DFT results

BaCdAsF [P4/nmm] by DFT (PBEsol) -> average volume per atom 22.7 Å3/atom
TaMo2W3Al2 [#5] by PET-OMat-S (machine-learned potential) -> formation energy -0.11 eV per atom
TaMoMn [#74] by SevenNet-l3i5 (machine-learned potential) -> B0 210 GPa
SiH4 [I-43m], -0.8% biaxial strain in the (111) plane by r2SCAN+D3(BJ) -> calculated energy band gap 7.28 eV